1. Zr (P6$_3$/mmc), N trapped at a vacancy, nitrogen uptake from gaseous N$_2$ at a site bordered by 5 Zr, counting the cost of creating the vacancy: r2SCAN meta-GGA (remark: not checked against measurements; a site further from the vacancy may bind it more) solution energy E$_{sol}$ excluding zero-point energy -1.33 eV, ZPE-corrected solution energy -1.32 eV